Mg2MnWO6 in #146 was studied in r2SCAN+U, where its bulk elastic modulus equals 153 GPa.

Within r2SCAN+rVV10, Na2HgS2 in #14 is found to have a bulk elastic modulus of 30 GPa.

Within DFT-r2SCAN, Sc2GeSe in Cmcm is found to have a bulk elastic modulus of 90 GPa.

Within r2SCAN+U, SrBi3Fe3TiO12 in #146 is found to have a bulk elastic modulus of 117 GPa.